Computed values

C$_{12}$H$_6$O$_4$S$_4$ (space group #14) was studied in r2SCAN+rVV10, where its energy separation ΔE to the next valence band equals 0.14 eV.